Formula & Symmetry & System & Theory & Remark & Result \\
\hline
Sr$_6$PtC$_2$N$_7$ & P2$_1$2$_1$2 & (1 1 0) facet, terminated by 2 Sr, with N, C, Sr, N, 2 N, N, Sr, C, N, 2 Sr, Sr, N, Sr, N and 2 N beneath and, on the other side, Sr-terminated, with N, Sr, N and N beneath & DFT-r2SCAN & - & averaged surface energy E$_{surf}$ 0.76 J/m^2; isotropic part of the mean tensile surface stress 0.3 N/m \\
SnHg$_2$SiP$_4$ & I$\bar{4}$ & (1 0 1) facet, terminated by a half layer of P, with Hg, P and Sn beneath and, on the other side, terminated by a half layer of P, with Hg beneath & DFT-r2SCAN & - & averaged surface energy E$_{surf}$ 0.65 J/m^2; isotropic part of the mean tensile surface stress 0.9 N/m \\
MnP-type ruthenium monoarsenide & - & (1 0 0) facet, terminated by 2 Ru, with As beneath and, on the other side, As-terminated, with As beneath & DFT-r2SCAN & - & averaged surface energy E$_{surf}$ 2.05 J/m^2; isotropic part of the mean tensile surface stress 2.0 N/m \\
Ni7Si8 & P2/m & (001) surface, ending in Si over 2 Ni and, on the other side, ending in Si over Ni, Ni, Si, Si and Ni & DFT-r2SCAN & - & averaged surface energy E$_{surf}$ 1.62 J/m^2; isotropic part of the mean tensile surface stress -0.6 N/m \\
Rh$_2$ScGe & I4/mmm & (0 0 1) facet, terminated by 2 Rh, with ScGe beneath and, on the other side, ScGe-terminated, with 2 Rh beneath & DFT-r2SCAN & - & averaged surface energy E$_{surf}$ 1.87 J/m^2; isotropic part of the mean tensile surface stress 1.3 N/m \\
Sn$_4$MnTe$_5$ & I4 & (1 0 0) facet, Sn-terminated, with Te beneath and, on the other side, SnTe-terminated, with MnTe beneath & r²SCAN+rVV10 & - & averaged surface energy E$_{surf}$ 0.39 J/m^2; isotropic part of the mean tensile surface stress -0.2 N/m \\
NbTi$_2$Si$_6$ & C222 & (1 1 0) facet, Ti-terminated, with 2 Si beneath and, on the other side, terminated by 2 Si, with Si beneath & DFT-r2SCAN & - & averaged surface energy E$_{surf}$ 2.08 J/m^2; isotropic part of the mean tensile surface stress 0.5 N/m \\
SnNi$_4$La & Cmmm & (0 1 0) facet, Ni-terminated, with 2 Ni beneath and, on the other side, LaSn-terminated, with Ni beneath & DFT-r2SCAN & - & averaged surface energy E$_{surf}$ 1.34 J/m^2; isotropic part of the mean tensile surface stress 1.5 N/m \\
In$_4$Cu$_2$Ba$_{14}$N$_7$ & P2/m & (0 1 2) facet, BaCuN$_2$-terminated, with Ba beneath and, on the other side, Ba-terminated, with Ba, Ba and BaN beneath & r²SCAN+rVV10 & - & averaged surface energy E$_{surf}$ 0.47 J/m^2; isotropic part of the mean tensile surface stress 0.7 N/m \\
Al$_2$MnSe$_2$S$_2$ & C2 & (1 2 $\bar{1}$) facet, Al2MnSe2S2-terminated, with Al2MnSe2S2 beneath & DFT-r2SCAN & - & averaged surface energy E$_{surf}$ 0.68 J/m^2; occupied surface-state energy relative to the VBM 0.83 eV; energy separation of unfilled surface states below the conduction-band bottom 0.46 eV; isotropic part of the mean tensile surface stress 0.1 N/m \\
NbTi$_7$N$_8$ & Fm$\bar{3}$m & (1 1 1) facet, terminated by a half layer of Ti, with 4 N beneath & DFT-r2SCAN & - & averaged surface energy E$_{surf}$ 3.13 J/m^2; isotropic part of the mean tensile surface stress -0.4 N/m \\
CuPtNiHf & I$\bar{4}$m2 & (1 0 1) facet, Cu-terminated, with Pt beneath and, on the other side, Ni-terminated, with Hf beneath & DFT-r2SCAN & - & averaged surface energy E$_{surf}$ 2.36 J/m^2; isotropic part of the mean tensile surface stress 0.8 N/m \\
Y6In2O & Fm-3m & (111) surface, ending in O over Y3In and, on the other side, ending in Y3In over Y3In & DFT-r2SCAN & - & averaged surface energy E$_{surf}$ 0.89 J/m^2; isotropic part of the mean tensile surface stress 0.2 N/m \\
wurtz-kesterite ZnAg$_2$SiS$_4$ & - & (0 1 1) facet, terminated by a half layer of Ag, with S beneath and, on the other side, terminated by a half layer of Ag, with Ag and S beneath & DFT-r2SCAN & - & averaged surface energy E$_{surf}$ 0.33 J/m^2; isotropic part of the mean tensile surface stress 0.1 N/m \\
Ni$_8$Ge & I4/mmm & (1 1 0) facet, terminated by 3 Ni, with 3 Ni beneath and, on the other side, Ni$_2$Ge-terminated, with 3 Ni beneath & DFT-r2SCAN & - & averaged surface energy E$_{surf}$ 2.18 J/m^2; isotropic part of the mean tensile surface stress 2.7 N/m \\
Sr4Mn3Ge3O15 & P63/m & (10-10) surface, ending in O over Sr, O and SrO2 and, on the other side, ending in 2 O over 2 Mn & DFT-r2SCAN & - & averaged surface energy E$_{surf}$ 0.90 J/m^2; isotropic part of the mean tensile surface stress 0.8 N/m \\
GaFe$_6$Mn & P$\bar{6}$m2 & (0001) facet, Fe$_3$Ga-terminated, with MnFe$_3$ beneath and, on the other side, MnFe$_3$-terminated, with Fe$_3$Ga beneath & DFT-r2SCAN & - & averaged surface energy E$_{surf}$ 1.97 J/m^2; isotropic part of the mean tensile surface stress 1.9 N/m \\
Ni$_4$Ti$_3$P$_4$ & Pm & (0 0 1) facet, terminated by a half layer of P, with Ni, Ni, P and Ti beneath and, on the other side, terminated by a half layer of P, with Ti beneath & DFT-r2SCAN & - & averaged surface energy E$_{surf}$ 1.92 J/m^2; isotropic part of the mean tensile surface stress 0.6 N/m \\
SrBa$_2$As$_4$ & Fdd2 & (1 0 1) facet, terminated by 2 As, with Sr beneath and, on the other side, As-terminated, with As and 2 Ba beneath & r²SCAN+rVV10 & - & averaged surface energy E$_{surf}$ 0.72 J/m^2; isotropic part of the mean tensile surface stress 0.6 N/m \\
V$_4$GeC$_2$As & P$\bar{6}$m2 & (10$\bar{1}$1) facet, V-terminated, with C beneath and, on the other side, As-terminated, with V and C beneath & DFT-r2SCAN & - & averaged surface energy E$_{surf}$ 1.94 J/m^2; isotropic part of the mean tensile surface stress 3.1 N/m \\
InHg$_2$CuSe$_4$ & Cm & (1 0 0) facet, terminated by 2 Hg, with Se beneath and, on the other side, terminated by 2 Se, with Cu beneath & r²SCAN+rVV10 & - & averaged surface energy E$_{surf}$ 0.55 J/m^2; isotropic part of the mean tensile surface stress 0.8 N/m \\
Nb3B4 & Immm & (011) surface, ending in half a plane of Nb over B and, on the other side, ending in half a plane of Nb over Nb and Nb & DFT-r2SCAN & - & averaged surface energy E$_{surf}$ 3.75 J/m^2; isotropic part of the mean tensile surface stress 2.8 N/m \\
Ni$_3$Te$_2$Se$_4$ & C2/m & (0 0 1) facet, Se-terminated, with Te beneath and, on the other side, Ni-terminated, with Se beneath & DFT-r2SCAN & - & averaged surface energy E$_{surf}$ 0.31 J/m^2; isotropic part of the mean tensile surface stress 1.3 N/m \\
CaCu5-type Ni$_5$Y & - & (10$\bar{1}$1) facet, terminated by a half layer of Ni, with Ni and Ni beneath and, on the other side, terminated by a half layer of Ni, with YNi$_2$ beneath & DFT-r2SCAN & - & averaged surface energy E$_{surf}$ 2.18 J/m^2; isotropic part of the mean tensile surface stress 1.5 N/m \\
Al$_{12}$AuY$_4$ & Im$\bar{3}$m & (1 0 0) facet, terminated by a half layer of Al, with Y$_4$Al$_2$ beneath and, on the other side, terminated by a half layer of Al, with AuAl$_8$ beneath & DFT-r2SCAN & - & averaged surface energy E$_{surf}$ 1.31 J/m^2; isotropic part of the mean tensile surface stress 2.0 N/m \\
Ni$_2$BaS$_4$ & P2$_1$/m & (0 0 1) facet, S-terminated, with 2 S beneath and, on the other side, BaS-terminated, with BaS beneath & DFT-r2SCAN & - & averaged surface energy E$_{surf}$ 0.54 J/m^2; energy separation of unfilled surface states below the conduction-band bottom 0.33 eV; isotropic part of the mean tensile surface stress 1.3 N/m \\
TaTi$_5$C$_4$ & C2/m & (0 0 1) facet, Ti-terminated, with C beneath and, on the other side, Ti-terminated, with Ti and C beneath & DFT-r2SCAN & - & averaged surface energy E$_{surf}$ 2.45 J/m^2; isotropic part of the mean tensile surface stress 0.2 N/m \\
Al$_2$YSi$_2$ & P$\bar{3}$m1 & (10$\bar{1}$0) facet, Y-terminated, with AlSi beneath and, on the other side, AlSi-terminated, with AlSi beneath & DFT-r2SCAN & - & averaged surface energy E$_{surf}$ 1.15 J/m^2; isotropic part of the mean tensile surface stress 0.6 N/m \\
Pd$_5$SbAs & P4/mmm & (1 0 0) facet, Pd$_3$As-terminated, with Pd$_2$Sb beneath and, on the other side, Pd$_2$Sb-terminated, with Pd$_3$As beneath & DFT-r2SCAN & - & averaged surface energy E$_{surf}$ 1.04 J/m^2; isotropic part of the mean tensile surface stress 0.8 N/m \\
Cd2ZnS3 & Imm2 & (132) surface, ending in S over Cd2ZnS & DFT-r2SCAN & - & averaged surface energy E$_{surf}$ 0.48 J/m^2; isotropic part of the mean tensile surface stress 0.1 N/m \\
Sr6GaN5 & P63/mcm & (0001) surface, ending in half a plane of Sr over 2 N and, on the other side, ending in half a plane of Sr over GaN3 & DFT-r2SCAN & The ionisation energy lies outside the usual range, so it may be wrong & averaged surface energy E$_{surf}$ 1.06 J/m^2; isotropic part of the mean tensile surface stress 1.0 N/m \\
RuRhBaO$_6$ & P312 & (10$\bar{1}$0) facet, terminated by a half layer of BaO$_2$, with Ru beneath and, on the other side, terminated by a half layer of BaO$_2$, with Rh beneath & DFT-r2SCAN & - & averaged surface energy E$_{surf}$ 0.98 J/m^2; isotropic part of the mean tensile surface stress -0.2 N/m \\